Calculated properties

[ωB97M-V//ωB97X-D3(BJ)] reactant complex of the gas-phase protolysis Ni(Me-amd)2 + HCOOH → Ni(Me-amd)(HCOO) + HMe-amd, singlet; HMe-amd: N,N'-dimethylacetamidine, Me-amd: N,N'-dimethylacetamidinate (remark: not checked against measurements): enthalpy at 298 K relative to the separated reactants = -55.7 kJ/mol
[HSE06] B_Si–H complex near the SiO2/Si(001) interface (model 2), depth in Si = 8.0 Å, relative to interface 1 (remark: one site in one model; not checked against measurements): binding energy (positive if bound) relative to a free H atom (charge -1 before and after) = 0.92 eV, binding energy (positive if bound) relative to a free H atom (Fermi level at the VBM of Si) = 2.28 eV, binding energy (positive if bound) relative to a free H atom (Fermi level at mid-gap of Si) = 1.72 eV, binding energy (positive if bound) relative to a free H atom (Fermi level at the CBM of Si) = 1.15 eV
[r2SCAN] monoclinic ZrO2 (P21/c), As on O's site, on the O site with 4 Zr neighbours at a mean 2.21 Å, net spin 1 μB at charge +4 and 0 μB at charge +3 (remark: it has rearranged away from the named sites; one charge is never the lowest (negative U); the host also self-traps holes; such barriers missed their lab check, and real ones can be far lower): classical capture barrier from the configuration-coordinate curves (hole capture at charge +3) = 0.01 eV, Marcus capture barrier (hole capture at charge +3) = 0.01 eV
[ωB97M-V/C-PCM//B3LYP-D4] the aqueous cleavage of the Si-Sb bond of SiF3-SbH2 (a cluster model of antimony-doped silicon) by water, 3 further explicit waters, in pure water, associative path (remark: this method missed its lab check): Gibbs energy of the product complex relative to the separated reactants (25 °C) = -56.9 kJ/mol
[r2SCAN] tetragonal molybdenum disilicide (MoSi2) (I4/mmm), cleavage fracture on a (001) plane decorated with Se_Si substitutional defects, C11b structure, 2.44 Se per nm² or 1 per 4 primitive cells of the plane, neutral cell, cut between atomic planes 1.33 Å apart, with Si outermost on both sides, with Se in the crystal before cleaving: Bader charge of Se = -0.64 e, shortest Se-Mo distance = 2.617 Å, expansion normal to the sheet = 0.05 Å
[PBEsol ΔSCF on r2SCAN+rVV10 geometries] bare Pt(111), C atom (bonded to 3 H and N; one of 8 alike) of intact adsorbed Hf(NMe2)4, coverage 0.94 per nm² (remark: not checked against measurements): core-level C 1s binding-energy shift (relative to C bonded to 3 H and N in gaseous Hf(NMe2)4, a mean over 8 such atoms, after adding the adsorbate-free surface's work function) = -0.50 eV
[HSE06] A-type lanthanum oxide, interstitial Zn, atoms exchanged with reservoirs of the pure elements (remark: a lower state may be missing; not checked against measurements): formation energy with Fermi level at valence band top (charge -4) = 23.15 eV
[r2SCAN with a full core hole] a-InZnO (In:Zn = 1:2), O atom (neighbours Zn at 1.97 Å (which has 4 O), Zn at 2.03 Å (4 O), In at 2.05 Å (4 O), Zn at 2.05 Å (4 O)), pristine, quenched model 5, 1 eV broadening, energies calibrated against the measured ZnO peak (remark: not checked against measurements; a learned potential made the glass): peak cross-section of the O K-edge absorption (1st of 2 peaks) = 0.99 Mb, peak cross-section of the O K-edge absorption (2nd of 2 peaks) = 0.81 Mb
[r2SCAN] cubic yttrium oxide (Ia-3), Ca substitutional on Y, Y site in a shell of 6 O, mean radius 2.28 Å, charge states 0 and -1 with net moments of 1 μB and 0 μB respectively (remark: the same atoms are lower as another defect; depends on the cell's size; from an extrapolated curve; such values missed their lab check): relaxation energy (charge 0, from the geometry of charge -1) = 0.31 eV, Huang Rhys factor (charge 0, from the geometry of charge -1) = 4.3
[HSE06 on r2SCAN geometries] non-crystalline InGaZnO4, In atom (neighbours O at 2.07, 2.10, 2.17, 2.17 and 2.18 Å; nearest metal Ga at 3.02 Å; 4.96 Å from the defect) at an O vacancy holding one H (charge 0; as H on metal; the missing O was bonded to 3 In and 1 Zn; nearest metals Zn at 1.8 Å, In at 2.2 Å, In at 2.4 Å, In at 2.4 Å and Ga at 3.7 Å) (remark: not checked against measurements; a learned potential made the glass; it may ionize in a larger cell; this method's Ga and In couplings were 30 to 70% too small in two measured radicals; the isotropic part lacks core polarization; this form is never the stable one in HSE06): isotropic ¹¹⁵In hyperfine coupling = 88.0 MHz, principal ¹¹⁵In hyperfine value (smallest in size) = 85.0 MHz, principal ¹¹⁵In hyperfine value (middle in size) = 85.0 MHz, principal ¹¹⁵In hyperfine value (largest in size) = 95.0 MHz
[HSE06 on r2SCAN geometries] amorphous oxide with a metal composition of In:Ga:Zn = 2:1:3, O atom (bonded to 2 In, 1 Ga and 1 Zn; 3.85 Å from the defect) at an O vacancy (charge +2; the missing O was bonded to 2 Ga and 1 Zn; nearest metals Ga at 1.4 Å, Zn at 2.2 Å, Ga at 2.5 Å, Zn at 2.7 Å and Zn at 2.8 Å) (remark: such values missed their lab check; a learned potential made the glass; includes a lasting rearrangement of the glass): quadrupole coupling C_Q of ¹⁷O = -2.76 MHz
[G0W0@ωB97X-D3(BJ)//ωB97X-D3(BJ)] gaseous AlCl2Br, name: bromodichloroaluminium (remark: not checked against measurements): binding energy of occupied level 2 (counted from the highest, with levels of like energy grouped) = 11.7 eV, binding energy of occupied level 3 (counted from the highest, with levels of like energy grouped) = 12.5 eV, binding energy of occupied level 4 (counted from the highest, with levels of like energy grouped) = 13.1 eV, binding energy of occupied level 5 (counted from the highest, with levels of like energy grouped) = 13.6 eV, binding energy of occupied level 6 (counted from the highest, with levels of like energy grouped) = 14.1 eV, binding energy of occupied level 7 (counted from the highest, with levels of like energy grouped) = 15.8 eV